DFT results

## lithia (Li$_{2}$O) [Pnma], palladium-on-lithium substitution (Pd$_\text{Li}$) (3-fold site), 12.5% Pd
HSE06 results
calculated max. energy gap near E$_{F}$: 1.890 eV
calculated gap between the highest occupied and lowest unoccupied levels: 1.890 eV
cell spin magnetic moment: 1 μB
highest spin moment of any atom: 0.691 μB
observed: undoped Li2O (Fm-3m): band gap 8.0 eV (single crystal)

## Rh4NiZn [C2/m]
MS-B86bl results
remark: doubtful: it includes the strain energy of another functional's geometry
formation enthalpy: -0.05 eV per atom